| compound | space group | case | theory | remark | bulk modulus B [GPa] |
|---|---|---|---|---|---|
| Ge$_5$C$_3$ | No. 215 | in the unit cell of Si$_5$C$_3$ | PBEsol | - | 247 |
| ZnGePAs | No. 156 | - | PBEsol | - | 70 |
| Cs$_2$Zn$_3$ZrF$_{12}$ | No. 166 | - | PET-OMat-S (machine-learned potential) | - | 38 |
| purple plague (AuAl2) | Fm-3m | on the lattice of AuGa2 | PBEsol | - | 94 |
| anti-K2NiF4-type Ba$_4$As$_2$O | - | - | PET-OMat-S+D3(BJ) (machine-learned potential) | - | 41 |
| CsRbPbCl$_6$ | No. 216 | - | SevenNet-0 (machine-learned potential) | - | 8 |
| L21 TiCo$_2$Sn | - | - | MACE-MPA-0 (machine-learned potential) | - | 166 |
| Li$_6$CSe | No. 187 | - | PET-OMat-S (machine-learned potential) | - | 36 |
| Li$_2$AgSn | No. 225 | - | PET-OMAD-S (machine-learned potential) | - | 46 |
| HgGaSn$_2$O$_6$ | No. 146 | - | SevenNet-0 (machine-learned potential) | - | 117 |
| Na$_6$AsBi | No. 187 | - | PBE | - | 20 |
| WCrGa$_8$ | No. 12 | - | PET-OMat-S (machine-learned potential) | - | 104 |
| CdHgZnTe$_3$ | No. 44 | - | PET-OMat-S (machine-learned potential) | - | 36 |
| β-zirconium monosilicide | No. 63 | - | r²SCAN | - | 149 |
| ZnTiH6 | Imma | - | PET-OMat-S (machine-learned potential) | doubtful: it relaxed to a cell whose proportions differ from the given one's by over 8% | 34 |
| ordered Sn$_{0.5}$Ge$_{0.25}$Si$_{0.25}$O$_2$ | No. 1 | - | SevenNet-l3i5 (machine-learned potential) | - | 188 |